Calculated properties

[r²SCAN] HfRh4Ga3 in P4/mmm: interband contribution to ε2 at 0.5 eV = 48, interband contribution to ε2 at 0.75 eV = 19, interband contribution to ε2 at 1 eV = 18, interband contribution to ε2 at 1.25 eV = 16, interband contribution to ε2 at 1.5 eV = 14, interband contribution to ε2 at 2 eV = 16
[r2SCAN+rVV10] Ta2NbSe6 in C2/m: dip position in the reflection spectrum = 430 nm, minimum reflectance of the dip = 22 %
[r²SCAN] MgMn2AlGe2 in P4mm: CIE L* = 78, a* (CIELAB colour) = -2, CIELAB b* (+ yellow, − blue) = 4, chroma C* = 4
[r²SCAN] Ti4CuAlN2 in P-6m2: interband contribution to ε2 at 0.5 eV = 40, interband contribution to ε2 at 0.75 eV = 36, interband contribution to ε2 at 1 eV = 47, interband contribution to ε2 at 1.25 eV = 37, interband contribution to ε2 at 1.5 eV = 19, interband contribution to ε2 at 2 eV = 16
[r²SCAN] Sc2Ag2C in R-3m: shortest Sc–C distance = 2.27 Å, closest Ag–Ag contact distance = 2.84 Å
[r2SCAN+U] K3CdNp2O9 in P3m1: largest sphere-integrated spin magnetisation = 1.02 Bohr magnetons
[r2SCAN+rVV10] RbTbCdTe3 in Cmcm: hole effective mass along the a axis = 0.20 m_0, hole effective mass along c = 1.3 m_0, b-axis hole effective mass = 1.8 m_0
[r²SCAN] ScMgRh2 in P4/mmm: unscreened intraband plasma energy = 5.63 eV, lowest bare plasma energy over all polarisations = 5.44 eV, energy of the lowest plasmon mode = 9.44 eV, Q_LSP (−ε′/ε″) at 633 nm = 0.45, solar-weighted absorptance of an optically thick sample = 39 %, daylight transmittance of a 10 nm film = 35 %
[r2SCAN+rVV10] Co2MnTe3 in P21/m: formation enthalpy = -0.17 eV/atom
[r²SCAN] ScCuAs2 in P4/nmm: interband contribution to ε2 at 3 eV = 16, interband contribution to ε2 at 5 eV = 8.6
[r²SCAN] Sr2InNbO6 in C2/m: 5s orbital population per In atom (occupied states) = 0.5, mean energy of the filled indium 5s states measured from the valence band edge = -5.09 eV, 5p orbital population per In atom (occupied states) = 0.7, mean energy of the filled indium 5p states measured from the valence band edge = -3.12 eV, 4d orbital population per Nb atom (occupied states) = 2.6, mean energy of the filled niobium 4d states measured from the valence band edge = -3.23 eV
[r²SCAN] BaAg2ZrF8 in P2/m: electron density-of-states effective mass = 0.62 m_0, conduction-band effective DOS at 300 K = 1.2e+19 cm⁻³, energy distance from the lowest conduction band to the next = 1.19 eV, mh = 7.7 m_0, hole DOS mass mdh = 13 m_0, effective density of states at the valence band edge at 300 K = 1.2e+21 cm⁻³